DFT results

* La2Si(0001) surface (P-62m): r2SCAN E_surf 0.83 J/m²
* Ni6RuZn(101) surface (I41/amd): r2SCAN E_surf 2.35 J/m²
* Bi2K6O(111) surface (C2/c): r2SCAN+rVV10 E_surf 0.29 J/m²
* AgNa2O6TaZn2(110) surface (C2/m): r2SCAN E_surf 0.82 J/m²
* BNbW(151) surface (Cmcm): r2SCAN E_surf 3.49 J/m²
* As6Hg7MoOP6(100) surface (P1): r2SCAN+rVV10 (remark: perhaps lowered by a distortion) E_surf 0.39 J/m²
* cubic spinel zinc gallate(110) surface: r2SCAN E_surf 1.74 J/m²
* hR24-tungsten triboride(10-11) surface: r2SCAN E_surf 2.89 J/m²
* CaMgS2(11-20) surface (P3m1): r2SCAN+rVV10 E_surf 0.70 J/m²
* nickel aluminate(001) surface (Imma): r2SCAN E_surf 1.74 J/m²
* CuInS4Sn thiospinel(101) surface (Imma): r2SCAN E_surf 0.50 J/m²
* manganese gallium nitride(310) surface (Pm-3m): r2SCAN E_surf 1.34 J/m²
* CrGe8Na2Te11(100) surface (P1): r2SCAN E_surf 0.21 J/m²
* Sc5AgIn2 (Cmmm), (221) surface: r2SCAN E_surf 1.12 J/m²
* PtTe(0001) surface (R-3m): r2SCAN+rVV10 E_surf 0.32 J/m²
* Ba3O9Rh2(11-26) surface (R-3c): r2SCAN E_surf 0.62 J/m²
* BaBi12Ir4(310) surface (Im-3): r2SCAN E_surf 0.72 J/m²
* AgCoTe4(100) surface (P21/c): r2SCAN+rVV10 E_surf 0.46 J/m²
* Ba4Eu4O15PtZn3(10-11) surface (P63mc): r2SCAN (remark: may be polar) E_surf 1.04 J/m²
* tetraarsenic trisulfide(010) surface (Pnma): r2SCAN+rVV10 E_surf 0.16 J/m²
* CoRbSe2(010) surface (C2/c): r2SCAN+rVV10 E_surf 0.20 J/m²
* Co3Be2Al (P-3m1), (11-22) surface, no spin: r2SCAN E_surf 3.06 J/m²
* HNOSn(11-20) surface (R3m): r2SCAN+rVV10 E_surf 1.56 J/m²
* Al3As5CdPb(23-2) surface (P1): r2SCAN E_surf 0.69 J/m²